Simulation summary

| compound | space group | system | functional | result | measured |
|---|---|---|---|---|---|
| Pd$_{13}$Al$_{2}$(1$\bar{2}$1) surface | P$\bar{1}$ | - | GGA-PBEsol | surface energy γ 1.66 J/m² | - |
| LiU$_{3}$O$_{8}$ | Amm2 | - | HSE | theoretical minimum direct band gap 3.48 eV | - |
| MgGa2SiN4 | I-42m | (101) surface | GGA-PBEsol | surface energy γ 2.46 J/m² | - |
| gallium orthovanadate (GaVO$_{4}$) | I$\bar{4}$ | - | HSE | theoretical minimum direct band gap 5.27 eV; theoretical energy gap including spin-orbit interaction 5.01 eV | - |
| TiGeO$_{4}$ | P$\bar{4}$2$_{1}$m | - | r²SCAN | magnetic moment per atom 0.00 μB per atom | - |
| ZnBeSe$_{2}$ | Pna2$_{1}$ | - | r2SCAN+rVV10 | flatness of the minimum-surface-energy crystal shape 1.01; average surface energy of the equilibrium crystal shape 0.657 J/m²; E$_{f}$ of a 5 nm nanoparticle -0.765 eV atom⁻¹ | - |
| calcium titanium trioxide (CaTiO$_{3}$) | P6$_{3}$/mmc | - | r²SCAN | volumetric mass density 3.82 g/cm3; energy relative to competing phases 116 meV/atom; cohesive energy 6.38 eV atom⁻¹ | CaTiO3 (Pnma): density = 4.05 g/cm³ |
| Al2Se3 | Cc | - | r²SCAN | theoretical VBM–CBM gap 2.52 eV | band gap = 3.1 eV (α, monoclinic) |
| zinc polonide (ZnPo) | F$\bar{4}$3m | (110) slab | r²SCAN | surface energy γ 0.25 J/m² | - |
| VBe$_{7}$Sn$_{8}$Sb$_{16}$ | P1 | - | r²SCAN | incompressibility 50 GPa | - |
| Li$_{2}$CuGe | F$\bar{4}$3m | - | r2SCAN+rVV10 | modulus of rigidity 49 GPa; tensile modulus 120 GPa | - |
| Ba$_{3}$Ca$_{2}$Si$_{2}$N$_{6}$ | C2/c | - | a search for surface states (r2SCAN) | theoretical band gap narrowing due to unoccupied surface states 1.02 eV; theoretical extent of occupied surface states into the band gap 0.00 eV; theoretical total in-gap energy width of surface states 1.02 eV | - |
| Cu2ZnSnTe2S2 | C2 | - | r2SCAN+rVV10 | magnetic moment per atom 0.00 μB per atom | - |
| Tl$_{2}$SiSe$_{3}$(010) surface | P$\bar{1}$ | - | r²SCAN | ionization potential 5.02 eV | - |
| BaMg$_{2}$Si$_{2}$O$_{7}$ | Cmcm | - | r2SCAN+rVV10 | modulus of rigidity 31 GPa; tensile modulus 82 GPa | - |
| Li$_{3}$PaS$_{4}$ | P2/c | Hf incorporated on the Pa sublattice (HfPa) | the study of a defect (r2SCAN, along one configuration coordinate) | defect luminescence FWHM at 300 K 0.52 eV; Huang-Rhys factor of the defect 30.6 | - |